## Sn (Cmcm), (001) in-plane biaxial strain of +3%
HSE06 results
remark: doubtful: the k-points may have missed a band edge, or a crossing of bands
computed smallest direct gap: 0.397 eV
expt.: unstrained Sn (α (gray tin), Fd-3m): band gap = 0.0 eV (zero-gap)